First-principles data

| Formula | Space group | Case | Functional | Remark | Surface energy [J/m²] |
|---|---|---|---|---|---|
| TiNbVIr | F-43m, #216 | (110) surface plane, 13.1 Å slab | MACE-MPA-0 (machine-learned potential) | - | 2.27 |
| CsNaTe | P4/nmm | (100) surface, 5.2 Å film | r2SCAN | - | 0.24 |
| W4Mo3 | C2/m, #12 | (110) surface plane, 13.0 Å slab | PBEsol | - | 3.71 |
| La3Cu | P4/mmm, #123 | (110) surface plane, 10.3 Å slab | PBEsol | - | 0.84 |
| UMn4P2 | P4_2/mnm, #136 | (100) surface plane, 10.4 Å slab | LDA | doubtful: the cells may be in different spin or electronic states, so their differences needn't come from the stated change | 2.95 |
| K3Cl2I | P-3m1 | (11-20) surface, 6.9 Å film | r2SCAN+D3(BJ) | - | 0.32 |
| AgIn3 | P-6m2, #187 | (11-20) surface plane, 8.1 Å slab | HSE06 | doubtful: it includes the strain energy of another functional's geometry | 0.34 |
| ScNi5Al4 | P4/mmm, #123 | (110) surface plane, 6.1 Å slab | PET-OMat-S (machine-learned potential) | - | 1.42 |
| CsRbHOCl | Cm | (010) surface, 10.8 Å film | HSE06 | - | 0.32 |
| Mg2IrSi2 | P4/mbm, #127 | (100) surface plane, 15.5 Å slab | MS1 | doubtful: it includes the strain energy of another functional's geometry | 1.73 |
| CaNi2Cu4 | I4/mmm | (101) surface, 7.6 Å film | MACE-MPA-0 (machine-learned potential) | - | 1.39 |
| Ni5GeAs2 | Immm, #71 | (001) surface plane, 16.8 Å slab | PBEsol | - | 1.23 |
| AgIn8 | I4/mmm, #139 | (100) surface plane, 19.6 Å slab | PBEsol | - | 0.49 |
| Hf3N4 | R-3m | (11-20) surface, 6.8 Å film | PBEsol | - | 2.25 |
| CaMgY2 | P4/mmm, #123 | (110) surface plane, 10.6 Å slab | vdW-DF3-opt2 | doubtful: it includes the strain energy of another functional's geometry | 0.89 |
| BaRu2Ge2 | Fddd, #70 | (100) surface plane, 6.3 Å slab | MACE-MPA-0 (machine-learned potential) | - | 1.17 |
| CrIr2Rh | I-4m2 | (100) surface, 7.5 Å film | LDA | doubtful: it includes the strain energy of another functional's geometry | 3.63 |
| CaCl2-type PtO2 | - | (110) surface plane, 9.5 Å slab | BLYP | doubtful: it includes the strain energy of another functional's geometry | 0.98 |
| Tl4InI5 | Immm, #71 | (010) surface plane, 13.7 Å slab | r2SCAN+rVV10 | - | 0.16 |
| Pt6Cu5Sb | Immm, #71 | (001) surface plane, 11.9 Å slab | r2SCAN+SOC | doubtful: it includes the strain energy of another functional's geometry | 2.09 |
| In3AsS3 | Cm, #8 | (010) surface plane, 10.1 Å slab | r2SCAN | - | 0.44 |
| ZrNb4Mn5 | P4/mmm | (101) surface, 11.9 Å film | WC | doubtful: it includes the strain energy of another functional's geometry | 2.91 |
| CrRu3 | Pmmn, #59 | (001) surface plane, 4.6 Å slab | r2SCAN | - | 2.77 |
| NiCuTe | P4/nmm, #129 | (001) surface plane, 5.8 Å slab | HSE03 | doubtful: it includes the strain energy of another functional's geometry | 0.40 |